DFT results

Compound	Symmetry	Method	Remark	Magnetization M [Bohr magnetons per atom]
Ga7Ge2	Pmma	r²SCAN	-	0.00
InN₅TiZr₂	Pnma, #62	r²SCAN	-	0.00
Cu2NiWS5	P-3m1	r2SCAN+rVV10	the magnetic order is undecided	0.06
CsPO3	P-421c	r2SCAN0	-	0.00
V3Se5	P-1	r2SCAN+rVV10	-	0.62
Mo₂P₂Sb₃	P3m1, #156	r2SCAN+rVV10	-	0.00
Rh2SbTe6	Pnnm	r2SCAN+rVV10	-	0.00
Rb2NiSe3	Pnma	r²SCAN	-	0.00
NiO₆Sc₃	Pa3̄, #205	r2SCAN+U	-	0.00
Ba₂S₅W	P2₁/c, #14	r²SCAN	-	0.00
O₅RuV₂	P1, #1	r2SCAN+U	-	0.38
GaPtSi₂	Cmce, #64	r²SCAN	-	0.00
Be₄Te₅Zn	I4̄m2, #119	r2SCAN+rVV10	-	0.00
BiLa₂Pt₅	P3̄m1, #164	r²SCAN	-	0.00
RhTa₂Zn	C2/m, #12	r²SCAN	-	0.00
ScMgAsTe	Pnma	r2SCAN+rVV10	-	0.00
CNb₃Si	Cmcm, #63	r²SCAN	-	0.00
Ge₃Nb₄	P3̄1m, #162	r²SCAN	-	0.00
TbZrVO6	P2/c	r²SCAN	4f moments left out	0.00
In₃N₅Y₂	Cmc2₁, #36	r²SCAN	-	0.00
Hg₅O₅₄W₁₈	P31m, #157	HSE	-	0.00
In₂SbSe₅	C2/m, #12	r²SCAN	-	0.00
As₃BaLa₃S	P6₃/mmc, #194	r²SCAN	-	0.00
O₂₇Sr₇Tc₉	P3̄1m, #162	r²SCAN	-	0.00